We ran DFT (r2SCAN) on Ta substituting for Zr (site 2 of 5) in Hf3Zr5N8 (P3m1) (20% Ta) and found that its N(E) within ~0.4 eV of EF is 0.256 states/eV per atom.

When the ScHfP2(11-20) surface (R-3m) (12.9-Å-thick slab) is calculated with optB86b-vdW (remark: doubtful: it includes the strain energy of another functional's geometry), the surface energy γ is 1.87 J m-2.

We ran r²SCAN+SOC on the point defect V_{Te}^{0} in NaAuPbTe2 (P-1) (supercell size: 30 atoms, reference: pure elements) (remark: doubtful: it includes the strain energy of another functional's geometry) and found that its formation enthalpy is 1.72 eV.

When a (001) film of AuSn4 (≈10 Å thick, Sn → Sb substitution at the outermost Sn sites) is calculated with DFT-PBEsol, the N(E) within ~0.2 eV of EF is 0.345 states/eV per atom.